Computed values

compound & symmetry & case & method & remark & result & expt. \\
\hline
SiGe$_{3}$C$_{4}$ & P$\bar{4}$3m, No. 215 & ε$_{biax}$ = -1.5% in the (111) plane & DFT-PBEsol & - & calculated smallest direct gap 1.575 eV & - \\
H$_{2}$PbCr$_{2}$As$_{2}$O$_{10}$ & C2/m, No. 12 & - & DFT-r2SCAN & - & total magnetic moment per atom 0.4 μB per atom & - \\
CsVBr$_{3}$ & P6$_{3}$/mmc, No. 194 & - & DFT-r2SCAN & not the ground state & total magnetic moment per atom 0.6 μB per atom & - \\
WSSe & - & ultrathin sheet, uniaxial strain ε$_{yy}$ = +3%, y in-plane and ⊥ shortest lattice vector & DFT-PBEsol & - & electron effective mass 0.35 m0 & - \\
Mo$_{4}$GaSe$_{8}$ & F$\bar{4}$3m, No. 216 & - & DFT-PBEsol & - & unit cell dimension a 10.12 Å; mass per unit volume 6.947 g/cm³; nearest-neighbor distance averaged over all atoms 2.442 Å; shortest Se nearest-neighbour distance 2.419 Å; longest Se bond length in the first coordination shell 2.703 Å & a = 10.177 Å (lacunar spinel, powder XRD Rietveld refinement) \\
Rb$_{4}$GaVF$_{12}$ & P$\bar{3}$m1, No. 164 & under uniaxial strain of +3% in the [0001] direction & r2SCAN+D3(BJ) & - & strain energy E$_{s}$ 0.855 meV per atom; σ$_{uniaxial}$ (tensile > 0) 0.530 GPa & - \\
Ti$_{2}$Zr$_{2}$MoC$_{5}$ & R3m, No. 160 & - & DFT-PBEsol & - & ΔE$_{f}$ -0.7 eV/atom & - \\
Cd3S2Te & P-3m1 & - & PET-MAD-S 1.6 (machine-learned potential) & - & lowest optical phonon frequency at Γ (imaginary shown as negative) 52.89 cm^-1 & - \\
cubic K$_{2}$SiF$_{6}$ & - & - & DFT-PBEsol & - & lowest optical phonon frequency at Γ (imaginary shown as negative) 49.77 cm^-1; ε$_{∞}$ (isotropic average) 1.919; n$_{avg}$ (long-wavelength limit, mean over directions) 1.385; birefringence (n$_{e}$ − n$_{o}$) 0.000 & refractive index 1.347 (hieratite, cubic, at 589 nm) \\
CdZn$_{2}$O$_{3}$ & P3m1, No. 156 & - & SevenNet-0 (machine-learned potential) & - & ΔE$_{f}$ -1.3 eV/atom & - \\
TiNiCu & I4mm, No. 107 & under uniaxial strain of +2% in the [110] direction & DFT-PBE & - & density of electronic states g(E) within roughly 0.2 eV on either side of the Fermi level 0.459 states/eV per atom; average v$_{F}$ 3.616 10⁵ m/s & - \\
KLiTe & P4/nmm & -1.5% biaxial strain in the (001) plane & r2SCAN+D3(BJ) & - & electron effective mass 0.27 m0 & - \\
SnGeSi$_{14}$ & P$\bar{4}$2m, No. 111 & ε$_{biax}$ = +1.6% in the (001) plane & DFT-PBE & - & atomic volume 22 Å3/atom & - \\
CuGaSSe & P3m1 & -1% biaxial strain in the (11-20) plane & PBE+D3 & - & density of electronic states g(E) within roughly 0.2 eV on either side of the Fermi level 0.258 states/eV per atom; average v$_{F}$ 2.434 10⁵ m/s & - \\
CaCO$_{3}$ & Pnma, No. 62 & ε$_{biax}$ = +1.6% in the (001) plane & DFT-PBEsol & - & strain energy E$_{s}$ 1.584 meV per atom; average of the two in-plane principal stresses (tension taken as positive) 1.344 GPa & - \\
CdGa$_{2}$SnO$_{6}$ & P$\bar{6}$m2, No. 187 & - & DFT-PBEsol & - & density of electronic states g(E) within roughly 0.2 eV on either side of the Fermi level 0.107 states/eV per atom & - \\